Calculated properties

PBEsol gives monoclinic Fe2RuBi3O9 [C2/m, monoclinic] an average DOS within approximately ±0.4 eV of the Fermi level of 0.614 states/eV per atom, a spin polarization near the Fermi level of -43.43 % and a max. atomic spin moment ms of 2.558 μB. rev-vdW-DF2 predicts that trigonal Hf5S2Se6Te2 [P3m1, trigonal] ((0001) biaxial strain, ε = +2.4%) has an average DOS within approximately ±0.4 eV of the Fermi level of 0.224 states/eV per atom, a strain energy per atom of 10.51 meV per atom and a mean in-plane normal stress in the tension-positive convention of 2.806 GPa. HSE12 predicts that tetragonal FeMnNi2 [P4/mmm, tetragonal] has an average DOS within approximately ±0.4 eV of the Fermi level of 0.288 states/eV per atom, a spin polarization near the Fermi level of -33.49 % and a max. atomic spin moment ms of 3.815 μB. HSE06 predicts that trigonal AlFeV7Ta3 [P3m1, trigonal] (using the Ta3Mn7FeAl cell parameters) has an average DOS within approximately ±0.4 eV of the Fermi level of 0.656 states/eV per atom. HSE06 predicts that tetragonal Zn2Rh4TiMg [P4/mmm, tetragonal] (100% unlike-species pairs, P4/mmm ordering) has an average DOS within approximately ±0.4 eV of the Fermi level of 0.293 states/eV per atom. HSE06 predicts that YLu2Sc3Pd6 [Immm] (-1% uniaxial strain along [001]) has an average DOS within approximately ±0.4 eV of the Fermi level of 0.499 states/eV per atom, a strain energy per atom of 0.588 meV per atom and a σ (uniaxial, tension positive) of -0.996 GPa. r2SCAN+rVV10+SOC predicts that CaY2Au2AgIn3 [Cm] has an average DOS within approximately ±0.4 eV of the Fermi level of 0.414 states/eV per atom. r²SCAN predicts that orthorhombic Al4CoCe [Cmcm, orthorhombic] has an average DOS within approximately ±0.4 eV of the Fermi level of 0.981 states/eV per atom.